DFT results

compound	symmetry	system	functional	result
NbCoGe	Pnma	(100) facet, 9.4-Å-thick slab	HSE03	vacuum work function 4.7 eV
Sr2Zn2Sb2O	P63/mmc	neutral Sr-on-Zn antisite (Sr_Zn), 42 atoms per supercell, pure elements as reference	PBEsol	defect formation energy 0.5 eV
WFePd6	P4/mmm	neutral Pd-on-Fe antisite (Pd_Fe), simulation box of 32 atoms	r2SCAN	electronic density of states near the Fermi level (within about 0.4 eV) 0.589 states/eV per atom; degree of spin polarisation around EF -18.09 %; cell spin magnetic moment 13.85 μB; largest local spin magnetic moment μ_spin 3.630 μB
VNi2Zn3	P4/mmm	-	HISS	calculated bandgap 0.0 eV